Simulation summary

Calculations on monoclinic Zn(N3)2 (C2) with r²SCAN yield a 46 component of the elastic stiffness tensor in Voigt notation of 1.0 GPa. With r²SCAN, we obtain for Li2TaNbO6 (P4mm) a 11 component of the elastic stiffness tensor in Voigt notation of 287 GPa, a 12 component of the elastic stiffness tensor in Voigt notation of 86.2 GPa, a 13 component of the elastic stiffness tensor in Voigt notation of 85.8 GPa, a 33 component of the elastic stiffness tensor in Voigt notation of 164 GPa, a 44 component of the elastic stiffness tensor in Voigt notation of 42.9 GPa and a 66 component of the elastic stiffness tensor in Voigt notation of 134 GPa. Calculations on orthorhombic Ag3PSe4 (Pmn2_1) with r²SCAN yield a 11 component of the elastic stiffness tensor in Voigt notation of 62.2 GPa, a 12 component of the elastic stiffness tensor in Voigt notation of 37.9 GPa, a 13 component of the elastic stiffness tensor in Voigt notation of 22.7 GPa, a 22 component of the elastic stiffness tensor in Voigt notation of 72.8 GPa, a 23 component of the elastic stiffness tensor in Voigt notation of 34.9 GPa and a 33 component of the elastic stiffness tensor in Voigt notation of 59.8 GPa. With r²SCAN, we obtain for hexagonal LaSiO3F (P-62c) a 11 component of the elastic stiffness tensor in Voigt notation of 176 GPa, a 12 component of the elastic stiffness tensor in Voigt notation of 94.4 GPa, a 13 component of the elastic stiffness tensor in Voigt notation of 69.6 GPa, a 33 component of the elastic stiffness tensor in Voigt notation of 205 GPa and a 44 component of the elastic stiffness tensor in Voigt notation of 45.6 GPa. Calculations on orthorhombic ZnGeN2 with r²SCAN yield a 44 component of the elastic stiffness tensor in Voigt notation of 93.8 GPa, a 55 component of the elastic stiffness tensor in Voigt notation of 84.4 GPa and a 66 component of the elastic stiffness tensor in Voigt notation of 107 GPa. Calculations on monoclinic Li2SO4·H2O (P2_1) with r²SCAN yield a 44 component of the elastic stiffness tensor in Voigt notation of 29.7 GPa, a 55 component of the elastic stiffness tensor in Voigt notation of 18.6 GPa, a 66 component of the elastic stiffness tensor in Voigt notation of 15.4 GPa, a 15 component of the elastic stiffness tensor in Voigt notation of -2.9 GPa, a 25 component of the elastic stiffness tensor in Voigt notation of 3.6 GPa and a 35 component of the elastic stiffness tensor in Voigt notation of 2.0 GPa. Calculations on orthorhombic Sr2ZnSnO5 (Cmc2_1) with r²SCAN yield a 44 component of the elastic stiffness tensor in Voigt notation of 61.7 GPa, a 55 component of the elastic stiffness tensor in Voigt notation of 43.4 GPa and a 66 component of the elastic stiffness tensor in Voigt notation of 59.9 GPa. With r²SCAN, we obtain for orthorhombic Rb2LiPO4 (Cmc2_1) a 44 component of the elastic stiffness tensor in Voigt notation of 10.2 GPa, a 55 component of the elastic stiffness tensor in Voigt notation of 10.0 GPa and a 66 component of the elastic stiffness tensor in Voigt notation of 9.9 GPa. With r²SCAN, we obtain for tetragonal Li2TeO4 (P4_122) a 11 component of the elastic stiffness tensor in Voigt notation of 140 GPa, a 12 component of the elastic stiffness tensor in Voigt notation of 37.8 GPa, a 13 component of the elastic stiffness tensor in Voigt notation of 52.6 GPa, a 33 component of the elastic stiffness tensor in Voigt notation of 112 GPa, a 44 component of the elastic stiffness tensor in Voigt notation of 60.6 GPa and a 66 component of the elastic stiffness tensor in Voigt notation of 34.2 GPa. Calculations on hexagonal SrGaPO (P6_3mc) with r²SCAN yield a 11 component of the elastic stiffness tensor in Voigt notation of 144 GPa, a 12 component of the elastic stiffness tensor in Voigt notation of 51.5 GPa, a 13 component of the elastic stiffness tensor in Voigt notation of 42.1 GPa, a 33 component of the elastic stiffness tensor in Voigt notation of 107 GPa and a 44 component of the elastic stiffness tensor in Voigt notation of 39.8 GPa. Calculations on rhombohedral ZnCr2SnO6 (R3) with r²SCAN+U and HSE06 yield a 15 component of the elastic stiffness tensor in Voigt notation of 6.1 GPa. With r²SCAN, we obtain for Mg3Ti2O7 (Cmc21) a 11 component of the elastic stiffness tensor in Voigt notation of 311 GPa, a 12 component of the elastic stiffness tensor in Voigt notation of 91.4 GPa, a 13 component of the elastic stiffness tensor in Voigt notation of 116 GPa, a 22 component of the elastic stiffness tensor in Voigt notation of 287 GPa, a 23 component of the elastic stiffness tensor in Voigt notation of 101 GPa and a 33 component of the elastic stiffness tensor in Voigt notation of 327 GPa. Calculations on hexagonal La3WO6(BO3) (P6_3) with r²SCAN yield a 11 component of the elastic stiffness tensor in Voigt notation of 174 GPa, a 12 component of the elastic stiffness tensor in Voigt notation of 64.9 GPa, a 13 component of the elastic stiffness tensor in Voigt notation of 33.1 GPa, a 33 component of the elastic stiffness tensor in Voigt notation of 109 GPa and a 44 component of the elastic stiffness tensor in Voigt notation of 46.6 GPa. Calculations on koechlinite (Bi2MoO6) with r²SCAN yield a 11 component of the elastic stiffness tensor in Voigt notation of 116 GPa, a 12 component of the elastic stiffness tensor in Voigt notation of 40.7 GPa, a 13 component of the elastic stiffness tensor in Voigt notation of -4.9 GPa, a 22 component of the elastic stiffness tensor in Voigt notation of 96.3 GPa, a 23 component of the elastic stiffness tensor in Voigt notation of 17.5 GPa and a 33 component of the elastic stiffness tensor in Voigt notation of 101 GPa. With r²SCAN, we obtain for hexagonal Cs2S2O6 (P6_3mc) a 11 component of the elastic stiffness tensor in Voigt notation of 32.8 GPa, a 12 component of the elastic stiffness tensor in Voigt notation of 16.7 GPa, a 13 component of the elastic stiffness tensor in Voigt notation of 8.0 GPa, a 33 component of the elastic stiffness tensor in Voigt notation of 15.3 GPa and a 44 component of the elastic stiffness tensor in Voigt notation of 9.0 GPa. With r²SCAN+U and HSE06, we obtain for monoclinic BaMo2O3(PO4)(P2O7) (Cc) a 46 component of the elastic stiffness tensor in Voigt notation of -11.4 GPa.